First-principles data

According to DFT-r2SCAN, trigonal MgB2C2N2 (P-3m1, #164) has an enthalpy of formation of -0.51 eV per atom.
According to DFT-HSE06, triclinic Ca2Se7O16 (P1, #1) has a theoretical lowest direct bandgap of 4.68 eV and a theoretical Eg (with SOC) of 4.65 eV.